formula  space group  system  theory  calculated band gap Eg [eV]
Mo4Nb5  P-3m1  (0001) surface plane, slab thickness = 8.3 Å  HSE06  0.0